Computed values

Task: estimate the r²SCAN result for Na3BaGe3 (C2/m).
Answer: mass density 3.48 g/cm³, energy above the lowest-energy combination of other phases 20 meV atom⁻¹, cohesion energy 2.76 eV per atom and density of states at the Fermi level 0.27 per eV per atom

Task: estimate the r2SCAN+rVV10 result for ScIn3S6 (No. 141).
Answer: mass density 4.13 g/cm³, energy above the lowest-energy combination of other phases 26 meV atom⁻¹ and cohesion energy 4.17 eV per atom